an isolated neutral Nb–Ta atom pair (lowest electronic state found, relative to the separate atoms) was studied in scalar-relativistic LDA (remark: not checked against measurements; lacks spin-orbit coupling, which matters here), where its interatomic potential at 1.8 Å equals -4.150 eV and its interatomic potential at 2 Å equals -6.316 eV.
The reaction HfCp(NMe2)3 → Hf(C5H5)(NMe2)2* + NMe2* (HfCp(NMe2)3 = (cyclopentadienyl)tris(dimethylamido)hafnium) at a full inhibitor layer of (dimethylamino)trimethylsilane (bound by SiMe3(NMe2) → SiC5H14N* + ½ H2; 1.9 per nm²) on bare Ru(0001) (1.57 nm² cell) was studied in rev-vdW-DF2//r2SCAN+rVV10 (remark: not checked against measurements; from a constrained structure, not a true saddle; the inhibitors move aside, over an unknown barrier), where its transition-state energy referenced to the reactants at infinite separation equals 1.72 eV, its transition-state energy relative to the adsorbed state equals 1.80 eV and its TS energy on the inhibited surface relative to that on the uninhibited surface, each at its best site equals 3.49 eV.
Within transition-state theory on rev-vdW-DF2//r2SCAN+rVV10, the reaction [C5H7O2]* + Mo(NtBu)2(NMe2)2 → NMe2* + [C5H7O2]Mo(NtBu)2(NMe2)* (Mo(NtBu)2(NMe2)2 = bis(tert-butylimido)bis(dimethylamido)molybdenum) at a full inhibitor layer of acetylacetone (enol) (bound by Hacac → C5H7O2* + ½ H2; 3.3 per nm²) on clean Mo(110) surface (1.54 nm² cell, gas at 10 Pa) (remark: not checked against measurements; from a constrained structure, not a true saddle; the final products' energy is unknown; with estimated vibrations) is found to have a log10 of net reaction events per site per second at 150 °C, disregarding competing reactions of -53.5, a log10 of net reaction events per site per second at 250 °C, disregarding competing reactions of -44.5 and a log10 of net reaction events per site per second at 350 °C, disregarding competing reactions of -38.4.
The reaction Al* + 3 F* + HBr(g) → Al vacancy + AlF2Br(g) + HF(g) at a top Al atom (originally bonded to 3 F and 3 O) on (0001) surface of fluorinated α-Al₂O₃, 10.2 F atoms/nm² (in a rebuilt form of the surface, 1.37 nm² cell) was studied in RPBE//r2SCAN+rVV10 (remark: r2SCAN+rVV10 missed its lab check on which materials etch; the starting site has a lower form; the surface has many rebuilt forms, and lower ones may exist), where its overall reaction energy, normalised to the number of atoms removed equals 3.03 eV.
A suspended 1.32 nm diameter [100]-oriented nanowire of niobium metal (No. 229) (25 atoms per repeat) was studied in RPBE on rescaled r2SCAN geometries (remark: this method missed its lab check on elements' work functions), where its workfunction ϕ equals 3.82 eV.
Within HSE06//r2SCAN+rVV10, bare anatase TiO2(001) (remark: the real surface's reconstruction is left out; a thin slab's edges, which may be those of its other face) is found to have a VBM vs. vacuum of -7.50 eV and a conduction-band minimum (CBM) referenced to vacuum of -3.97 eV.
A vacancy of O in HfO2 (Pca21) (charge -1, spin 1/2, on the O site with 4 Hf at a mean 2.18 Å, about C1 symmetry, nucleus: Hf with 6 O at 2.05 to 2.23 Å, 3.22 Å from the atom with the most spin) was studied in HSE06 (remark: hardly checked against measurements for such a metal; the electron may be partly the host's own; the orbital term is left out, and may be large; the isotropic part lacks core polarization), where its principal component of A(¹⁷⁷Hf) with the smallest absolute value equals 2.00 MHz, its ¹⁷⁷Hf HFC principal value Aii (second largest in magnitude) equals -4.72 MHz and its principal component of A(¹⁷⁷Hf) with the largest absolute value equals 16.1 MHz.
Within r2SCAN, interstitial C near SiO₂ on the (0001) and (000-1) faces of 4H-SiC (6.1 Å into the 4H-SiC from interface 2, the C face, (000-1), of 4H-SiC against SiO2, bonded to 1 C + 2 Si at charge +2, bonded to 4 Si at charge -2) (remark: one site in one model; shallow levels aren't counted; a lower state of another sort isn't counted; the defect moves or rebonds away from this site) is found to have an equilibrium defect charge at EF − EV = 0, referenced to the 4H-SiC valence band of 2 e and a thermodynamically stable charge state with the Fermi level at the 4H-SiC CBM of -2 e.
Within RPBE//rev-vdW-DF2, the surface reaction SiI₃OCH(CH₂N(CH₃)₂)(CH₃)(ads) → dmap(ads) + SiI₃(ads) on Ni/Si-terminated NiSi(111) (dmap: 1-dimethylamino-2-propoxide) (remark: not checked against measurements) is found to have a ΔE_rxn (species adsorbed separately) of -0.90 eV.
the cyclo[CCHCHCHCH] surface species on rhodium (111) was studied in rev-vdW-DF2 (remark: this method missed its lab check), where its E_form using CH₄ gas and H₂ gas as references equals 4.81 eV.
A Ga atom (neighbours O at 1.82, 1.85, 1.88 and 1.96 Å; nearest metal In at 2.94 Å; 2.52 Å from the defect) at interstitial H (charge +1; as a hydroxyl; nearest metals Zn at 2.4 Å, Ga at 2.5 Å, Ga at 2.6 Å, In at 2.8 Å and In at 3.0 Å) in low-density amorphous InGaZnO₄ (4.75 g/cm³) was studied in HSE06 on r2SCAN geometries (remark: such values missed their lab check; a learned potential made the glass; includes a lasting rearrangement of the glass), where its ⁷¹Ga quadrupolar coupling constant C_Q equals 22.5 MHz and its asymmetry parameter of the nuclear quadrupole interaction equals 0.58.
Al diffusion by exchange with a vacancy in molybdenum monocarbide (No. 187) (on C's site, paired with a vacancy of C, rich limits set by the pure elements or spontaneous vacancies, ignoring other compounds) was studied in r2SCAN (remark: this method missed its lab check; an upper bound; diffusion in real samples may be far faster), where its activation energy for diffusion including vacancy formation in the molybdenum-rich limit equals 3.75 eV and its activation energy for diffusion including vacancy formation in the carbon-rich limit equals 4.18 eV.
The reaction HCl(g) → Cl(surface) + 1/2 H2(g) on Al(110) + 2.2 Cl/nm² (adsorbed on the bare surface) (0.90 nm² cell) was studied in RPBE//r2SCAN+rVV10 (remark: r2SCAN+rVV10 missed its lab check), where its integral reaction energy at this coverage, averaged from zero coverage equals -1.24 eV.
Within rev-vdW-DF2, solid W(C4H6)(CO)4 (C4H6 has SMILES C=CC=C) (molecular crystal, space group P-1, 2 formula units per primitive cell, hypothetical packing copied from the Cr analogue) (remark: this method missed its lab check on differences between like compounds; melting and decomposition are ignored; this method overstates metal-organics' vapor pressures, on average over tenfold; this functional's sublimation energies depend on the pseudopotentials) is found to have a log10 vapour pressure (Pa) at 0 °C of -0.1, a log10 vapour pressure (Pa) at 25 °C of 1.2, a log10 vapour pressure (Pa) at 50 °C of 2.3, a log10 vapour pressure (Pa) at 100 °C of 4.1 and a sublimation temperature T_sub at a vapour pressure of 1 mmHg of 318 K.
Within RPBE//r2SCAN+rVV10, the reaction GeH4(g) + Cl* → GeH3* + HCl(g) (exchange with a surface group; the two bonds swap partners) at a surface Si atom that is rebonded to a step on Cl-covered Si(001)-2×1 with rebonded SB steps (4.73 nm² cell) (remark: not checked against measurements) is found to have a forward reaction barrier from the adsorbed state of 2.10 eV, an apparent barrier referenced to separated reactants of 2.36 eV, an Ea,rev (from adsorbed products) of 1.12 eV and a ΔE‡_overall, largest rise from any state to a subsequent one, desorption step included of 2.36 eV.
aqueous-phase [MnF₂(OH)(H₂O)₃]− (octahedral, sextet) was studied in ωB97M-V/SMD//B3LYP-D4 with 12 explicit outer waters, where its total IAO charge on the outer water molecules equals -0.40 e.
Within r2SCAN-D4//ωB97X-D3(BJ), the appearance of Cl⁺ from gaseous SiCl₄ under electron impact (co-products: SiCl₃ + 2 e⁻) (remark: not checked against measurements) is found to have a thermochemical onset at 0 K of 17.56 eV.
Within r2SCAN, F_O in sinoite (disilicon dinitride oxide) (charge +1) is found to have a ⟨q_Bader⟩ over 2 Si atoms at 1.8 Å from the defect centre of 3.10 e, a ⟨q_Bader⟩ over 4 N atoms at 2.7 Å from the defect centre of -2.30 e, a ⟨q_Bader⟩ over 2 N atoms at 2.8 Å from the defect centre of -2.29 e, a ⟨q_Bader⟩ over 2 O atoms at 3.3 Å from the defect centre of -1.64 e, a ⟨q_Bader⟩ over 2 Si atoms at 3.4 Å from the defect centre of 3.13 e and a ⟨q_Bader⟩ over 2 N atoms at 3.6 Å from the defect centre of -2.31 e.
the appearance of Cl⁺ from gaseous TeO₂Cl₂ under electron impact (co-products: TeO₂Cl + 2 e⁻) was studied in CCSD(T)//ωB97X-D3(BJ) (remark: not checked against measurements), where its thermochemical onset at 0 K equals 15.32 eV.
Within PBEsol ΔSCF on r2SCAN+rVV10 geometries, an O atom (in C2H4O; bonded to C, and to Si of the surface) of reacted MeCHO (inserted into a surface Si-N bond) on amorphous Si3N4 with 4.3 NH2 and 4.3 NH per nm² (coverage 0.86 per nm²) (remark: its lab check passed, but had no case like this; one small patch, and a learned potential made the glass; the surface is metastable, as it has a lower form; other products may be lower) is found to have an O 1s core-level binding energy (CLBE, from the surface's pre-adsorption vacuum level, aligned to one measured peak) of 535.44 eV.
Within PBEsol ΔSCF on r2SCAN+rVV10 geometries, an O atom (in CO2; bonded to C, and to Si of the surface) of reacted CO2 (turned into C2H3O2 (with CH3 from the slab, on Si)) on α-cristobalite SiO2(101) with 4.9 Si-CH3 per nm² (coverage 0.61 per nm²) (remark: not checked against measurements; other products may be lower) is found to have a chemical shift ΔEb of the oxygen 1s binding energy relative to oxygen bonded to carbon in CO₂ vapour of -3.49 eV.
a free-standing (001) film of 6 cation layers cut from monoclinic (P21/c) ZrO2 (with 2 × (O replaced by NH) on each face per 27 Å² cell) was studied in one-shot HSE06 on r2SCAN+rVV10 orbitals and geometries (remark: this method missed its lab check; sensitive to the arrangement of H; the k-mesh can miss a band edge), where its ionization energy from the bulk VBM averaged over both surfaces equals 6.63 eV.
Within PBE0-D3(BJ)//ωB97X-D3(BJ), gaseous Sc(OH)2⁻ (singlet, anion of: dihydroxoscandium) is found to have an electronic energy difference (triplet minus singlet) of 0.45 eV.
the gas-phase dissociation NiCl2(AsH3) → NiCl2 + AsH3 was studied in ωB97M-V//ωB97X-D3(BJ) (remark: not checked against measurements), where its bond cleavage energy at 0 K equals 0.61 eV.
Within PBEsol, the band of the umbrella of CH3 bonded to Si (3 modes per cell) at the reacting site after the step O-H* + SiMe3(NMe2) → O-SiMe3* + HNMe2 on 4H-SiC(0001) surface with each topmost Si atom terminated by one OH group (1.0 nm² cell) (remark: an idealized termination; the product may have lower forms) is found to have a harmonic vibrational frequency (intensity-weighted average) of 1206 cm-1.
Within PBE0-D3(BJ)//ωB97X-D3(BJ), the gas-phase dissociative electron attachment e⁻ + MoO → Mo + O⁻ (remark: not checked against measurements) is found to have a thermochemical onset at 0 K of 3.68 eV.
The etch step H(g) → H (on its neighbour Ge), with the surface's Ge-Ge parted (the first reaction of H• near the Ge-Ge back bond of (*Ge)2(*GeCl)GeCl) on Ge(100)-(2×1), with one Cl on each dimer atom (1.28 nm² cell) was studied in HSE06-D3(BJ)//r2SCAN+rVV10 (remark: this method missed its lab check on barriers; a lower path may exist; another bond may react more easily; semilocal DFT tends to lower or remove radicals' barriers; the saddle may be that of another motion), where its intrinsic barrier from the adsorbed state equals 0.02 eV, its energy of the TS referenced to the separated reactants equals 0.00 eV, its reverse activation barrier, Ea,rev equals 0.98 eV and its overall activation energy, taken as the largest climb from any state to a later one equals 0.02 eV.
monoclinic (P21/c) ZrO2 with Al on 3.12% of the cation sites, Y on 3.12% of the cation sites and compensating vacancies on 1.56% of the O sites (stress-free, one quasi-random Zr30AlYO63 cell) was studied in LDA (remark: not checked against measurements), where its mean optical dielectric constant equals 5.20.
Within LDA, layered hexagonal AlN co-doped with 4.17 cat% Ca and 4.17 cat% Ti, held flat (stress-free, one quasi-random Al44Ca2Ti2N48 cell) (remark: the same calculation in HSE06 missed its lab check) is found to have a theoretical band gap (counting any defect levels) of 1.6 eV.
Within RPBE on rescaled r2SCAN geometries, a substrate-free layer, 2.32 nm thick, parallel to the (110) plane of ruthenium aluminide (No. 221) (11 atomic layers) (remark: not checked against measurements) is found to have an energy per atom relative to the bulk crystal at 0 K of 0.151 eV atom⁻¹ and an energy relative to bulk, normalised to the nominal surface area (T = 0 K) of 2.07 J/m².
Within RPBE at r2SCAN's lattice, N_Se–Hᵢ in zinc(II) selenide (charge 0, C3v symmetry, local vibrational mode: the highest of 4, mainly a stretch of N-H) is found to have a harmonic vibrational frequency (64-site supercell, single k-point) of 3320 cm-1.
Within B2GP-PLYP-D3(BJ)//ωB97X-D3(BJ), gaseous i-C3F7I (name: heptafluoro-2-iodopropane) (remark: not checked against measurements) is found to have a VEA of 0.23 eV, an adiabatic electron affinity (EA_a) of 1.79 eV and an anion vertical electron detachment energy (VEDE) of 3.10 eV.